First-principles data

Calculations on SiH2Cl2/Si-terminated NbSi2(10-12) with an F precoverage of 16.3 nm⁻² (supercell area of 1.53 nm²) with RPBE//rev-vdW-DF2 (remark: the same calculation in rev-vdW-DF2 missed its lab check on clean surfaces; the surface itself rearranges; the layer rearranges into a lower form than its reference; it may split as it lands; may include a further rebuilding of the surface) yield an adsorption energy (negative if bound) of 0.27 eV.
With rev-vdW-DF2, we obtain for CH4 adsorbed on a bare TiC(100) slab (molecularly adsorbed at 0.82 per nm²) (remark: the same calculation in r2SCAN+rVV10 missed its lab check) an adsorption energy (negative if bound) of -0.16 eV.
Calculations on HCHO on chd-precovered Ru(0001) (1.9 chd/nm²) (1.59 nm² cell, chd: 1,3-cyclohexadiene) with rev-vdW-DF2 (remark: this method missed its lab check on clean surfaces) yield an adsorption energy (negative if bound) of -1.43 eV.
Calculations on CH3CH2OH adsorbed on Mo(110) precovered with 8.9 Cl per nm² (1.12 nm² cell) with optB88-vdW//rev-vdW-DF2 (remark: the same calculation in rev-vdW-DF2 missed its lab check on clean surfaces) yield an adsorption energy (negative if bound) of -0.34 eV.
Calculations on HCl adsorbed on Ru/Si-terminated CsCl-type RuSi(110) precovered with 3.1 Cl per nm² (0.97 nm² cell) with optB88-vdW//rev-vdW-DF2 (remark: the same calculation in rev-vdW-DF2 missed its lab check on clean surfaces; an adsorbed state may be short-lived) yield an adsorption energy (negative if bound) of -0.26 eV and a change in adsorption energy from the clean surface (positive if weaker) of -0.01 eV.
Calculations on SiH4 adsorbed on Si-terminated PtSi(011) (axes b < a < c) precovered with 5.1 F per nm² (1.58 nm² cell) with rev-vdW-DF2 (remark: this method missed its lab check on clean surfaces; it may split as it lands) yield an adsorption energy (negative if bound) of -0.25 eV and a change in adsorption energy from the clean surface (positive if weaker) of -0.03 eV.
With r2SCAN+rVV10//rev-vdW-DF2, we obtain for F adatom on Rh(100) (remark: the same calculation in rev-vdW-DF2 missed its lab check) an adsorption energy (negative if bound) of -3.99 eV and a formation energy (against HF(g) and H2(g)) of -0.32 eV.
With RPBE-D3//r2SCAN+rVV10, we obtain for SiMe3Cl adsorbed on fluorinated wurtzite ZnO(0001), with 5.6 bridging F per nm² (coverage 0.92 per nm², intact) (remark: not checked against measurements; the slab has an unscreened polarization field; at best metastable, as a reacted form is lower in r2SCAN+rVV10; a bond of the surface opens) an adsorption energy (negative if bound) of -0.85 eV.
Calculations on aniline adsorbed on β-Si3N4(0001) with 6.0 Si-H and 6.0 NH per nm² (molecularly adsorbed at 0.67 per nm²) with RPBE-D3//r2SCAN+rVV10 (remark: not checked against measurements) yield an adsorption energy (negative if bound) of -0.66 eV.
Calculations on InMe3 adsorbed on GaAs(100)-(2×2), ending in As-S pairs (molecularly adsorbed at 0.78 per nm²) with r2SCAN+rVV10 (remark: not checked against measurements; at best metastable, as a reacted form is lower in r2SCAN+rVV10) yield an adsorption energy (negative if bound) of -0.90 eV.
Calculations on HiPr-amd adsorbed on Al/Cu-terminated θ-CuAl2(101) (HiPr-amd: N,N'-diisopropylacetamidine) with optB88-vdW//rev-vdW-DF2 (remark: the same calculation in rev-vdW-DF2 missed its lab check) yield an adsorption energy (negative if bound) of -1.53 eV and a formation energy (against CH4(g), NH3(g) and H2(g)) of 5.10 eV.
With rev-vdW-DF2, we obtain for SiH3N(CH3)2 on iPr-amd-precovered Ni/Si-terminated NiSi(111) (1.3 iPr-amd/nm²) (1.54 nm² cell, iPr-amd: N,N'-diisopropylacetamidinate) (remark: this method missed its lab check on clean surfaces; an adsorbed state may be short-lived) an adsorption energy (negative if bound) of -0.62 eV.
Calculations on H2O2 on aminated monoclinic-phase HfO2(001), 3.8 μ₂-NH2 and 3.8 μ₂-OH per nm² (molecularly adsorbed at 0.95 per nm²) with rev-vdW-DF2//r2SCAN+rVV10 (remark: not checked against measurements; the surface is metastable, as it has a lower form) yield an adsorption energy (negative if bound) of -0.92 eV.
Calculations on F2 on pristine rutile-type TiO2(110) (molecularly adsorbed at 0.87 per nm²) with r2SCAN+rVV10 (remark: not checked against measurements; depends on the slab's thickness; at best metastable, as a reacted form is lower in r2SCAN+rVV10) yield an adsorption energy (negative if bound) of -0.33 eV.
With r2SCAN+rVV10//rev-vdW-DF2, we obtain for SiH3Cl adsorbed at 9.7 CO nm⁻² precoverage on the Si-terminated tetragonal MoSi2(112) surface (supercell area of 1.24 nm²) (remark: the same calculation in rev-vdW-DF2 missed its lab check on clean surfaces; the surface itself rearranges; the layer rearranges into a lower form than its reference; an adsorbed state may be short-lived; the layer has a lower arrangement that the search missed; may include a further rebuilding of the surface) an adsorption energy (negative if bound) of -0.34 eV and a change in adsorption energy from the clean surface (positive if weaker) of 0.01 eV.
With RPBE-D3//r2SCAN+rVV10, we obtain for atomic N adsorbed on bare Si(111), with adatoms and rest atoms (2×2) (surface concentration 0.65E14 cm-2) (remark: the same calculation in r2SCAN+rVV10 missed its lab check) an adsorption energy (negative if bound) of -5.06 eV and an adsorption energy (against half a free N2 molecule) of 0.00 eV.
Calculations on ZnEt2 adsorbed on bare diamond(100), with symmetric dimers (2×1) (coverage 0.99 per nm², intact) with ωB97M-V//r2SCAN+rVV10 (remark: the same calculation in r2SCAN+rVV10 missed its lab check; at best metastable, as a reacted form is lower in r2SCAN+rVV10) yield an adsorption energy (negative if bound) of -0.65 eV.
Calculations on AlH3(N(CH3)3) adsorbed on Al/Rh-terminated RhAl(110) precovered with 5.9 Cl per nm² (supercell area of 1.01 nm²) with RPBE//rev-vdW-DF2 (remark: the same calculation in rev-vdW-DF2 missed its lab check on clean surfaces; the layer rearranges into a higher form than its reference, and a lower one may exist) yield an adsorption energy (negative if bound) of -1.59 eV.
With r2SCAN+rVV10//rev-vdW-DF2, we obtain for CH3NC(CH3)NCH2 on η2-CuAl(001) with mixed Al/Cu termination (cell axes ordered b < c < a) (remark: the same calculation in rev-vdW-DF2 missed its lab check) an adsorption energy (negative if bound) of -3.79 eV and a formation energy (against CH4(g), NH3(g) and H2(g)) of 3.13 eV.
With ωB97M-V//r2SCAN+rVV10, we obtain for EtSH adsorbed on GaN(10-10), with one F on each top Ga and one H on each top N (molecularly adsorbed at 1.01 per nm²) (remark: not checked against measurements) an adsorption energy (negative if bound) of -0.75 eV.
With HSE06-D3//r2SCAN+rVV10, we obtain for Pt(MeCp)Me3 adsorbed on fluorinated bixbyite In2O3(111), with 3.4 bridging F per nm² (molecularly adsorbed at 0.56 per nm²) (remark: not checked against measurements) an adsorption energy (negative if bound) of -1.30 eV.
Calculations on SiH4 adsorbed on Si-terminated MnP-type RhSi(011) (axes b < a < c) precovered with 8.8 Cl per nm² (1.58 nm² cell) with RPBE//rev-vdW-DF2 (remark: the same calculation in rev-vdW-DF2 missed its lab check on clean surfaces) yield an adsorption energy (negative if bound) of 0.23 eV.
Calculations on Si2Cl6 adsorbed on a bare In0.5Ga0.5As(110) slab (molecularly adsorbed at 0.69 per nm²) with r2SCAN+rVV10 (remark: this method missed its lab check; the alloy is an ordered stand-in; at best metastable, as a reacted form is lower in r2SCAN+rVV10) yield an adsorption energy (negative if bound) of -0.86 eV.
Calculations on B2H6 on a fluorinated rutile SnO2(110) slab with 4.7 terminal and 4.7 bridging F per square nanometre (molecularly adsorbed at 0.78 per nm²) with ωB97M-V//r2SCAN+rVV10 (remark: not checked against measurements; depends on the slab's thickness; at best metastable, as a reacted form is lower in r2SCAN+rVV10) yield an adsorption energy (negative if bound) of -0.30 eV.